Calculated properties

- α-Al2O3, Si–H defect pair (Si_Al–H_i), total magnetization (μB): 1 for q = +1, 0 for q = 0, metastable minimum for q = +1: HISS + one-dimensional multiphonon theory with HSE06 coupling (remark: one charge is never the lowest (negative U); such values missed their lab check badly, and real capture can be far faster) direct multiphonon capture cross-section at 300 K (hole capture at charge 0) 1.8e-20 cm²
- ordered Hf0.5Zr0.5O2 (space group Pc, #7), La replacing Hf (La_Hf), total magnetic moment 1 μB for q = 0 and 0 μB for q = -1: r2SCAN + one-dimensional multiphonon theory with HSE06 coupling (remark: the same atoms are lower as another defect; the host also self-traps holes; from an extrapolated curve; such values missed their lab check badly, and real capture can be far faster) direct multiphonon capture cross-section at 300 K (hole capture at charge -1) 4.3e-15 cm²
- anatase TiO2, Ti vacancy (V_Ti), total magnetization (μB): 2 for q = 0, 1 for q = -1, metastable minimum for q = -1: DD-r2SCAN + one-dimensional multiphonon theory with HSE06 coupling (remark: one charge is never the lowest (negative U); from an extrapolated curve; such values missed their lab check badly, and real capture can be far faster) direct multiphonon capture cross-section at 300 K (electron capture at charge 0) 1e-15 cm²
- β-Si3N4 (space group P63/m), B on Si's site next to a vacancy of N, on the N site with 3 Si neighbours at a mean 1.73 Å, net spin 0 μB at charge +2 and 1 μB at charge +1: DD-r2SCAN + one-dimensional multiphonon theory with HSE06 coupling (remark: one charge is never the lowest (negative U); from an extrapolated curve; other routes probably dominate; such values missed their lab check badly, and real capture can be far faster) direct multiphonon capture cross-section at 300 K (electron capture at charge +2) 3e-23 cm²
- argutite (GeO2), W replacing Ge (W_Ge), total magnetic moment 1 μB for q = +1 and 2 μB for q = 0: HISS + one-dimensional multiphonon theory with HSE06 coupling (remark: other routes probably dominate; depends on where the coupling is taken; such values missed their lab check badly, and real capture can be far faster) direct multiphonon capture cross-section at 300 K (electron capture at charge +1) 1.7e-18 cm²
- monoclinic HfO2, Sn–H defect pair (Sn_Hf–H_i), total magnetic moment 1 μB for q = -2 and 0 μB for q = -3: DD-r2SCAN + one-dimensional multiphonon theory with HSE06 coupling (remark: one charge is never the lowest (negative U); the pair isn't bound at some charges; such values missed their lab check badly, and real capture can be far faster) direct multiphonon capture cross-section at 300 K (electron capture at charge -2) 7.3e-19 cm²
- 4H-SiC (space group P6_3mc, #186), C–P defect pair (C_Si–P_Si), Si(k) and Si(k) sites, total magnetization 1 μ_B (q = 0) and 0 μ_B (q = -1): r2SCAN + one-dimensional multiphonon theory with HSE06 coupling (remark: one charge is never the lowest (negative U); from an extrapolated curve; other routes probably dominate; such values missed their lab check badly, and real capture can be far faster) direct multiphonon capture cross-section at 300 K (hole capture at charge -1) 2.9e-20 cm²
- wurtzite AlN (space group P6_3mc, #186), Be–vacancy defect pair (Be_Al–V_N), total magnetic moment 0 μB for q = +2 and 1 μB for q = +1: r2SCAN + one-dimensional multiphonon theory with HSE06 coupling (remark: such values missed their lab check badly, and real capture can be far faster) direct multiphonon capture cross-section at 300 K (hole capture at charge +1) 5.3e-20 cm²
- Hf1 O4 Si1 (space group I4_1/amd, #141), N replacing O (N_O), total magnetic moment 1 μB for q = 0 and 0 μB for q = -1: DD-r2SCAN + one-dimensional multiphonon theory with HSE06 coupling (remark: from an extrapolated curve; other routes probably dominate; such values missed their lab check badly, and real capture can be far faster) direct multiphonon capture cross-section at 300 K (hole capture at charge -1) 2.2e-21 cm²
- Ga1 In1 O4 Zn1 (space group P2/m, #10), Li–Li defect pair (Li_Zn–Li_Zn), cation-ordered cell, M = 1 μB at charge +1, M = 0 μB at charge 0: HISS + one-dimensional multiphonon theory with HSE06 coupling (remark: from an extrapolated curve; such values missed their lab check badly, and real capture can be far faster) direct multiphonon capture cross-section at 300 K (hole capture at charge 0) 1.8e-16 cm²
- C (space group Fd-3m), Na on C's site, net spin 1 μB at charge -2 and 0 μB at charge -3: HSE06 + one-dimensional multiphonon theory (remark: an unsure charge correction; other routes probably dominate; the repulsion is overstated; such values missed their lab check badly, and real capture can be far faster) direct multiphonon capture cross-section at 300 K (electron capture at charge -2) 3.2e-24 cm², direct multiphonon capture cross-section at 450 K (electron capture at charge -2) 5.3e-23 cm², direct multiphonon capture coefficient at 300 K (electron capture at charge -2) 5.4e-17 cm³/s, activation energy of the capture cross-section near 300 K (electron capture at charge -2) 0.18 eV
- rhombohedral LaAlO3 (space group R-3c, #167), N replacing O (N_O), total magnetic moment 1 μB for q = 0 and 0 μB for q = -1: HISS + one-dimensional multiphonon theory with HSE06 coupling (remark: from an extrapolated curve; other routes probably dominate; such values missed their lab check badly, and real capture can be far faster) direct multiphonon capture cross-section at 300 K (hole capture at charge -1) 2.1e-20 cm²
- diamond cubic Si (space group Fd-3m), B on Si's site next to S on Si's site, net spin 0 μB at charge +1 and 1 μB at charge 0: HISS + one-dimensional multiphonon theory with HSE06 coupling (remark: from an extrapolated curve; other routes probably dominate; such values missed their lab check badly, and real capture can be far faster) direct multiphonon capture cross-section at 300 K (electron capture at charge +1) 1.7e-15 cm²
- wurtzite GaN, Li–Zn defect pair (Li_Ga–Zn_Ga), total magnetic moment 1 μB for q = -2 and 0 μB for q = -3: r2SCAN + one-dimensional multiphonon theory with HSE06 coupling (remark: the pair isn't bound at some charges; other routes probably dominate; depends on where the coupling is taken; such values missed their lab check badly, and real capture can be far faster) direct multiphonon capture cross-section at 300 K (electron capture at charge -2) 4.3e-20 cm²
- tetragonal SrTiO3 (space group I4/mcm, #140), Cr replacing Ti (Cr_Ti), total magnetic moment 1 μB for q = +1 and 2 μB for q = 0: HSE06 + one-dimensional multiphonon theory (remark: the carrier changes its orbital on the way; depends on the cell's size; may include a distortion of the host itself; from an extrapolated curve; such values missed their lab check badly, and real capture can be far faster) direct multiphonon capture cross-section at 300 K (hole capture at charge 0) 7e-15 cm², direct multiphonon capture cross-section at 150 K (hole capture at charge 0) 1.1e-14 cm², direct multiphonon capture cross-section at 450 K (hole capture at charge 0) 5.3e-15 cm², direct multiphonon capture coefficient at 300 K (hole capture at charge 0) 4.6e-08 cm³/s, activation energy of the capture cross-section near 300 K (hole capture at charge 0) -0.02 eV
- monoclinic ZrO2, N replacing O (N_O), O site surrounded by 3 Zr atoms averaging 2.09 Å away, m_tot(q = +3) = 0 μB, m_tot(q = +2) = 1 μB, q = +3 not in its ground-state configuration: HISS + one-dimensional multiphonon theory with HSE06 coupling (remark: one charge is never the lowest (negative U); a lower electronic state was found; the host also self-traps holes; the repulsion is overstated; such values missed their lab check badly, and real capture can be far faster) direct multiphonon capture cross-section at 300 K (hole capture at charge +2) 3.4e-19 cm²